When a tellurium substitutional on antimony in zincblende GaSb (charge state +1) is calculated with hybrid DFT (HSE06), the distance from Te to Ga (the 4 nearest Ga) is 2.75 Å and the stretching force constant between Te and Ga (the 4 nearest Ga) is 2.8 eV/Å².